| Formula | Symmetry | Functional | Heat of formation [eV per atom] | experimental value |
|---|---|---|---|---|
| tetragonal HNi2 | P4/nmm | r2SCAN | 0.0 | NiH0.5 (alloy): formation enthalpy = -2.2 kJ/mol (298 K, calorimetry) |
| triclinic F4FeNa | P-1 | r²SCAN+U | -2.7 | - |